First-principles data

A neutral Te-on-Sb antisite (TeSb) (site 1 of 3) in a sheet of BiSb3Te6 (20-atom host supercell) was studied in HSE06 hybrid DFT (remark: doubtful), where its net spin moment of the cell equals 0.000 μB and its largest spin moment on one atom equals 0.000 μB.
Zn replacing Li (ZnLi) in Li2O (lithium oxide) [Fm-3m, cubic] (sublattice concentration 1/16) was studied in r2SCAN+D3(BJ), where its net spin moment of the cell equals 0.969 μB and its largest spin moment on one atom equals 0.206 μB.
Within DFT-LDA, C substituting for N (next to 2 Al and 4 Ga) in Al2GaN3 [I4/mmm] (1 in 15) (remark: doubtful: the moment doesn't fit the electron count, so bands are partly filled on this k-mesh) is found to have a net spin moment of the cell of 0.848 μB and a largest spin moment on one atom of 0.266 μB.
Within GGA-PBE, a neutral Si vacancy (site 2 of 2) in Ge2Si [P3m1] (24-atom cell) is found to have a net spin moment of the cell of 0.097 μB and a largest spin moment on one atom of 0.007 μB.
Vanadium replacing W in a sheet of WS2 (tungsten disulfide) (8.33% V doping) was studied in GGA-PBEsol (remark: doubtful: the moment doesn't fit the electron count, so bands are partly filled on this k-mesh), where its net spin moment of the cell equals 0.537 μB and its largest spin moment on one atom equals 0.137 μB.
Within r2SCAN meta-GGA, a neutral Sc vacancy (site 2 of 2) in Y2Sc3AlN6 [C2/m] (36-atom cell) (remark: doubtful: the moment doesn't fit the electron count, so bands are partly filled on this k-mesh) is found to have a net spin moment of the cell of 1.899 μB and a largest spin moment on one atom of 0.341 μB.
Fe replacing Ga (FeGa) (site 1 of 2) in InGa2N3 [P63mc, hexagonal] (sublattice concentration 1/12) was studied in AM05, where its net spin moment of the cell equals 4.999 μB and its largest spin moment on one atom equals 3.738 μB.
Within RPBE, Zr substituting for Y in LaYAl2O6 [R32] (1 in 4) is found to have a net spin moment of the cell of 1 μB and a largest spin moment on one atom of 0.679 μB.
Sb replacing Zn (SbZn) in calcite-type zinc carbonate (sublattice concentration 1/6) was studied in PBE+D3(BJ), where its net spin moment of the cell equals 1 μB and its largest spin moment on one atom equals 0.606 μB.
Within GGA-PBE, Ti replacing In (TiIn) in InSb (indium antimonide) [Cmc21, orthorhombic] (25% Ti doping, +3.6% biaxial strain in the (11-20) plane) is found to have a net spin moment of the cell of 1.006 μB and a largest spin moment on one atom of 0.847 μB.
A neutral Ti-on-Ba antisite (TiBa) (site 1 of 2) in BaTiO3 (BTO) [C2221, orthorhombic] (30-atom host supercell) was studied in LDA+U, where its net spin moment of the cell equals 2 μB and its largest spin moment on one atom equals 0.940 μB.
Within GGA-PBEsol, neutral interstitial Na (Na_i) in rock-salt sodium fluoride (32-atom host supercell) (remark: doubtful) is found to have a net spin moment of the cell of 0.344 μB and a largest spin moment on one atom of 0.004 μB.
Within DFT-LDA, B substituting for Si in alpha-quartz SiO2 [P3121] (11.1% B) is found to have a net spin moment of the cell of 1 μB and a largest spin moment on one atom of 0.153 μB.
Neutral interstitial Al (Al_i) in ZnAl6SiN8 [Pm, monoclinic] (32-atom host supercell) was studied in GGA-PBE (remark: doubtful), where its net spin moment of the cell equals 0.191 μB and its largest spin moment on one atom equals 0.007 μB.
Within GGA-PBE, a neutral Cu interstitial in Rb3NaMg4F12 [Im-3m] (40-atom cell) is found to have a net spin moment of the cell of 1 μB and a largest spin moment on one atom of 0.181 μB.
Within PBE+D3(BJ), Br replacing Se (BrSe) (site 6 of 6) in Ga4TeSe3 [P3m1, trigonal] (sublattice concentration 1/18) (remark: doubtful) is found to have a net spin moment of the cell of 0.121 μB and a largest spin moment on one atom of 0.009 μB.
Si replacing Ga (SiGa) (site 5 of 8) in Ga8Se5S3 [P3m1, trigonal] (4.17% Si doping) was studied in DFT-LDA (remark: doubtful), where its net spin moment of the cell equals 0.001 μB and its largest spin moment on one atom equals 0.000 μB.
Mn substituting for Zn in MgZnO2 [Pmma] (1 in 8) was studied in PBE+D3(BJ), where its net spin moment of the cell equals 4.969 μB and its largest spin moment on one atom equals 4.328 μB.
B replacing C (BC) in monoclinic sodium carbonate (12.5% B doping) was studied in GGA-PBEsol, where its net spin moment of the cell equals 0.999 μB and its largest spin moment on one atom equals 0.178 μB.
As replacing O (AsO) (6-fold site) in hexagonal yttria [P-3m1, trigonal] (+1% (0001) epitaxial strain, dopant fraction 1/18) was studied in GGA-PBE, where its net spin moment of the cell equals 1 μB and its largest spin moment on one atom equals 0.328 μB.
Within HSE06 hybrid DFT, a neutral O-site vacancy (VO) (next to 4 Mg and 2 Mn) in LiMg6MnO8 [P4/mmm, tetragonal] (32-atom host supercell) is found to have a net spin moment of the cell of 8 μB and a largest spin moment on one atom of 3.525 μB.
Within r2SCAN+rVV10, W substituting for Ta in Li2TaNbO6 [R3] (1 in 4) (remark: doubtful) is found to have a net spin moment of the cell of 0.333 μB and a largest spin moment on one atom of 0.190 μB.
A neutral Ga-site vacancy (VGa) in GaSb (gallium antimonide) (32-atom host supercell) was studied in GGA-PBEsol (remark: doubtful), where its net spin moment of the cell equals 0.000 μB and its largest spin moment on one atom equals 0.000 μB.
Ta replacing Zr (TaZr) (site 2 of 2) in HfZr3O8 [Pmm2, orthorhombic] (sublattice concentration 1/6) was studied in optB86b-vdW (remark: doubtful: the moment doesn't fit the electron count, so bands are partly filled on this k-mesh), where its net spin moment of the cell equals 0.895 μB and its largest spin moment on one atom equals 0.579 μB.